Computed values

Formula & Symmetry & Functional & Calculated energy gap [eV] & observed \\
\hline
β-bismuth(III) oxide & - & hybrid DFT (HSE06) & 2.9 & band gap 2.58 eV (β, tetragonal) \\
Ca$_3$Bi$_2$Ge$_3$O$_{12}$ & Ia-3d, no. 230 & hybrid DFT (HSE06) & 4.1 & - \\